First-principles data

crystal & functional & remark & result \\
\hline
monolayer MgAl$_{2}$Se$_{4}$ stacked on monolayer MoTe$_{2}$ & HSE06 with r2SCAN's spin-orbit shift & - & computed energy gap of MoTe$_{2}$ 1.367 eV; computed energy gap of MgAl$_{2}$Se$_{4}$ 2.101 eV \\
film of tetragonal TaO$_{2}$(100) on cubic GaAs(110) & r2SCAN+rVV10 with HSE06 band edges & this method failed a lab check: a barrier's change between two metals on one substrate & n-type Schottky barrier 1.03 eV; p-type Schottky barrier 0.27 eV \\